| Compound | System | Theory | Remark | Stable charge state at the a-InGaZnO4 VBM [e] | q at EF = E_CBM of amorphous InGaZnO4 [e] |
|---|---|---|---|---|---|
| B on Si's site near the interface of amorphous SiO2 on amorphous InGaZnO4 (model 2) | 3.0 Å into the amorphous SiO2 from interface 1 | TASK | one site in one model; shallow levels aren't counted; includes a wider rearrangement of the stack | 0.00 | -1 |
| extra O atom at an interstitial site near the amorphous Al2O3/amorphous InGaZnO4 interface | distance to interface 1 = 0.5 Å, in a-InGaZnO4, CN(O) = 1 at q = +2, CN(Ga) = 2 and CN(Zn) = 1 at q = -2 | HISS | one site in one model; shallow levels aren't counted; includes a wider rearrangement of the stack; the defect moves or rebonds away from this site | 2 | -2 |